DFT results

When an O atom (neighbours Zn at 1.89 Å (which has 4 O), In at 2.07 Å (5 O), In at 2.14 Å (5 O), In at 2.34 Å (4 O); 2.79 Å from the defect) at an O vacancy (charge 0; the missing O was bonded to 3 In; nearest metals In at 1.5 Å, In at 1.9 Å, In at 2.7 Å, In at 2.8 Å and Zn at 2.9 Å) in amorphous ternary oxide containing indium and zinc in a mole ratio of 5 to 1 is calculated with r²SCAN ΔSCF (remark: not checked against measurements; a learned potential made the glass), the O 1s core-level binding energy shift relative to the O average in the defect-free film is 0.34 eV. When an O atom (bonded to H and C, and to In of the surface; donating an H bond to O) of intact adsorbed MeOH on bare (111) slab of bixbyite-phase In2O3 (θ = 0.56 nm⁻²) is calculated with PBEsol ΔSCF on r²SCAN+rVV10 geometries (remark: not checked against measurements), the O 1s BE shift from O bonded to H and C in methanol vapor is -0.92 eV. When an O atom (bonded to 3 Al at 1.90 to 1.93 Å; 2.5 Å from the defect's centre; 2.1 Å into the amorphous Al2O3 from the interface at the C face (000-1) of 4H-SiC) at an O vacancy (charge 0; 2.1 Å into the amorphous Al2O3 from the interface at the C face (000-1) of 4H-SiC) in a stack of Al2O3 film on (0001)-oriented 4H-SiC is calculated with PBEsol ΔSCF on HSE06 geometries (remark: atoms' shifts narrowly missed their lab check; one small model of the interface), the oxygen 1s binding energy minus its average over the interior of the amorphous Al2O3 lacking the defect is -0.68 eV, the initial-state contribution to the O 1s core-level shift relative to the mean line position inside defect-free amorphous Al2O3 is 0.07 eV and the core-hole relaxation contribution to the O 1s chemical shift vs. the defect-free a-Al2O3 interior average is -0.75 eV. We ran HSE06 ΔSCF on r²SCAN geometries on an O atom (neighbours Zn at 1.95 Å (which has 4 O), Zn at 1.97 Å (4 O), In at 2.09 Å (6 O), In at 2.47 Å (5 O); 2.95 Å from the defect) at an O vacancy holding one H (charge +1; as H on metal; the missing O was bonded to 1 In and 2 Zn; nearest metals Zn at 1.7 Å, Zn at 1.9 Å, In at 2.2 Å, Zn at 3.3 Å and Zn at 3.5 Å) in amorphous ternary oxide containing indium and zinc in a mole ratio of 1 to 1 (remark: not checked against measurements; a learned potential made the glass; without the cell's charged background, about 0.2 eV higher per unit of positive charge) and found that its O 1s core-level binding energy shift relative to the O average in the defect-free film is 0.07 eV. We ran HSE06 ΔSCF on r²SCAN+rVV10 geometries on an O atom (bonded to C, and to 2 La of the surface) of intact adsorbed acetic acid on hydroxylated hexagonal La2O3(0001), with 10.0 OH per nm² (coverage 0.83 per nm²) (remark: its lab check passed, but had no case like this; one of several forms of this termination; the surface is metastable, as it has a lower form; the substrate's O line converged slowly; at best metastable, as a reacted form is lower; a bond of the surface opens; a little less sure, as it converged slowly) and found that its XPS chemical shift of O 1s from the substrate component is 2.22 eV. When an O atom (neighbours In at 2.00 Å (which has 5 O), In at 2.09 Å (5 O), In at 2.12 Å (6 O)) in amorphous In-Ga-Zn-O (In:Ga:Zn = 10:1:1) (melt-quench model no. 7, without defects) is calculated with HSE06 ΔSCF on r²SCAN geometries (remark: not checked against measurements; a learned potential made the glass), the O 1s core-level binding energy shift relative to the O average in the defect-free film is -0.22 eV. We ran HSE06 ΔSCF on r²SCAN+rVV10 geometries on an O atom (in HO2; bonded to O, and to Ga of the surface; accepting an H bond from O) of the adsorbed product of the step OH* + H2O2 → OOH* + H2O on (010)-oriented β-Ga2O3 with a hydroxylated surface (terminal OH: 5.8 × 10¹⁴ cm⁻², bridging OH: 5.8 × 10¹⁴ cm⁻²) (θ = 0.73 nm⁻²) (remark: not checked against measurements; the product may have lower forms; less sure, as electrons probably drifted into a level that the hole pulls down) and found that its O 1s binding energy shift relative to the O atom bonded to H and O in gas-phase H2O2 is -3.45 eV. We ran r²SCAN ΔSCF on Ge on Si's site next to interstitial Li in alpha-quartz SiO2 (P3221) (charge +1, atom: O with 1 Si at 1.64 Å, 1 Ge at 1.77 Å and 1 Li at 1.93 Å, 1.8 Å from the defect) (remark: such values missed their lab check) and found that its O 1s XPS chemical shift relative to the defect-free host is 1.23 eV, its O 1s BE shift due to initial-state effects, relative to the perfect lattice is 1.63 eV and its final-state contribution to the O 1s core-level shift relative to the perfect crystal is -0.40 eV.